Calculated properties

LAK on r2SCAN geometries predicts that a Ga atom (bonded to 4 O; to 5 O without the defect; 2.01 Å from the defect) at an O vacancy (charge +2; the missing O was bonded to 1 In, 2 Ga and 1 Zn; nearest metals Ga at 1.9 Å, Ga at 2.0 Å, Zn at 2.1 Å, In at 2.5 Å and Zn at 3.7 Å) in low-density a-InGaZnO4 model with ρ = 5.24 g·cm⁻³ (remark: such values missed their lab check; a learned potential made the glass; includes a lasting rearrangement of the glass) has a gallium-71 quadrupolar coupling C_Q of 23.3 MHz.
HSE06 on r2SCAN geometries predicts that a Ga atom (bonded to 4 O; 2.65 Å from the defect) at interstitial H (charge -1; as a hydroxyl; nearest metals Ga at 2.5 Å, Ga at 2.5 Å, Ga at 2.6 Å, Ga at 2.7 Å and Ga at 2.7 Å) in Ga2O3 with an amorphous structure (remark: such values missed their lab check; a learned potential made the glass; metals trap two of the electrons, and in HSE06 such forms are almost never as stable as charge +1; includes a lasting rearrangement of the glass; the sign means little, as η is near 1) has a gallium-71 quadrupolar coupling C_Q of -12.4 MHz.